According to r2SCAN+rVV10, BaSmAgS3 (Cmcm, no. 63) has an effective hole mass parallel to a of 0.54 m₀, a mh* along c of 1.1 m₀ and a hole effective mass along the b axis of 1.3 m₀.
According to r2SCAN+rVV10, Na3Nd2HoSe6 (C2/m, no. 12) has a hole effective mass at 5° from the c* axis of 1.1 m₀ and a mh* perpendicular to that direction of 1.0 m₀.
According to r2SCAN+rVV10, Na4Ge2Te5 (P-1, no. 2) has a hole effective mass at 12° from the normal to the bc plane of 0.89 m₀, a hole effective mass mh* at 12° to the [01−1] axis of 1.4 m₀ and a hole effective mass mh* at 4° to the [011] axis of 9.1 m₀.
At the r2SCAN+U level, monazite-type lanthanum chromate(V) shows a mh* (4° from a) of 5.6 m₀, a hole effective mass along the b axis of 15 m₀ and a hole effective mass at 4° from the c* axis of 16 m₀.